First-principles data

| Crystal | System | Method | Restoring force on the SiF group at t = 125.2 fs [eV/Å] | Restoring force on the SiF group at t = 159.79 fs [eV/Å] | Restoring force on the SiF group at t = 199.02 fs [eV/Å] |
|---|---|---|---|---|---|
| fluorine-terminated silicon (100) in the 2×1 reconstruction (one F at each end of every dimer) | recoil ejection of SiF from the surface, kick 25° from the outward normal at a random open azimuth to the group SiF as a whole, which has 3 Si-Si bonds to the surface and whose Si lies 1.51 Å below the highest atom, 1.18 nm² cell at 0 K, one trajectory after a recoil of 8.762 eV | r2SCAN molecular dynamics | 0.39 | 0.22 | 0.17 |